Q: What does DFT-r2SCAN give for Ga2SSe2 [Cc]?
A: The formation energy per atom is -0.73 eV per atom.

Q: What does DFT-r2SCAN give for Ga3Ir2La3 [C2/m]?
A: The formation energy per atom is -0.77 eV per atom.

Task: estimate the r2SCAN+rVV10 result for AcCa2Te4Tl [P2/m].
Answer: formation energy per atom -1.59 eV per atom

Task: estimate the DFT-r2SCAN result for As7Fe12Y2 [P-6].
Answer: formation energy per atom -0.30 eV per atom

Q: What does r2SCAN+rVV10 give for AsBa4I2Rh [P2/m]?
A: The formation energy per atom is -1.36 eV per atom.

Task: estimate the r2SCAN+rVV10 result for Li2NpO6Pb2 [P-3].
Answer: formation energy per atom -2.18 eV per atom

Task: estimate the DFT-r2SCAN result for CuLi4O6Os [C2].
Answer: formation energy per atom -1.64 eV per atom

Task: estimate the DFT-r2SCAN result for YScInAl [F-43m].
Answer: formation energy per atom -0.46 eV per atom